Calculated properties

Formula	Symmetry	Theory	ρ [g/cm^3]	Formation energy ΔEcp relative to the most competing phases [meV/atom]	Atomisation energy per atom [eV atom⁻¹]	Total DOS at the Fermi energy [per eV per atom]
CoMnGe	P4/nmm, tetragonal	PBE	7.63	59	4.35	0.39